α-Al2O3 (space group R-3c), interstitial Ir, charge -2, spin 1/2, about C1 symmetry, nucleus: Al with 5 O at 1.80 to 2.20 Å, 2.29 Å from the atom with the most spin | DD-PBE0 on HSE06 geometries (remark: a lower, rearranged state exists) | quadrupole coupling eQVzz/h of ²⁷Al -15.8 MHz | net spin on the atom (in its Voronoi cell) 0.016 electrons
AlN, Ga-Li pair (Ga_Al–Li_Al), charge +1, spin 3/2, about Cs symmetry, nucleus: Al with 4 N at 1.87 to 1.89 Å, 1.89 Å from the atom with the most spin, mean of 2 alike | PBEsol on HSE06 geometries | quadrupole coupling eQVzz/h of ²⁷Al 3.02 MHz | net spin on the atom (in its Voronoi cell) 0.001 electrons